DFT results

When CoFeMn (space group Pnma, orthorhombic) is calculated with GGA-PBE, the largest atomic moment is 2.58 μB, the magnetisation is 2.19 T, the size of the spin polarisation at Fermi level is 55 % and the lead of parallel spins over the best other order is 2 meV per magnetic atom.
We ran r2SCAN+rVV10 on MgSO4 (space group R-3) and found that its shear modulus is 44 GPa and its Young's modulus is 102 GPa.
We ran r2SCAN+rVV10 on In5Au2Ag3Se10 (space group C2, monoclinic) and found that its formation energy is -0.44 eV/atom.
When TaLu2NaO6 (space group R3, rhombohedral) is calculated with G0W0 from r2SCAN (with r2SCAN's spin-orbit coupling added), the computed least direct gap by G0W0 with spin-orbit coupling is 6.77 eV and the computed excess of the least direct gap over the band gap by G0W0 with spin-orbit coupling is 0.01 eV.
When WMnCuS4 (space group P-42c, tetragonal) is calculated with a study of an altermagnet's splitting in HSE06 (with r2SCAN's k-mesh correction), the mean altermagnetic splitting in HSE06 is 0.167 eV.
We ran r²SCAN on VCrN2 (space group P63/mmc, hexagonal) and found that its largest atomic moment is 2.28 μB, its magnetisation is 0.00 T, its size of the spin polarisation at Fermi level is 0.0 % and its lead of parallel spins over the best other order is -113 meV per magnetic atom.
We ran r2SCAN+U on MnO3H2 (space group Ama2, orthorhombic) and found that its largest atomic moment is 2.54 μB, its magnetisation is 0.00 T and its lead of parallel spins over the best other order is -22 meV per magnetic atom.
When MoLiO3 (space group Cc, monoclinic) is calculated with r2SCAN+U, the volume is 10.2 Å³/atom.
We ran HSE on TlNaF4 (space group I41/amd, tetragonal) and found that its computed band gap is 3.88 eV.
When VBr2 (space group P-3m1, trigonal) is calculated with a test of r2SCAN+U+rVV10's magnetic order (no splitting calculated), the mean altermagnetic splitting in HSE06 is 0.000 eV.
We ran GGA-PBE on RbAuF4 (space group I4/mcm) and found that its density is 4.79 g/cm³, its energy above competing phases is -121 meV/atom and its cohesive energy is 3.21 eV/atom. Experiment gives RbAuF4 (I4/mcm) a density of 5.25 g/cm³ (KBrF4 type, powder, X-ray density).
When CsN3 (space group R-3m, rhombohedral) is calculated with r2SCAN+rVV10, the volume is 26.9 Å³/atom.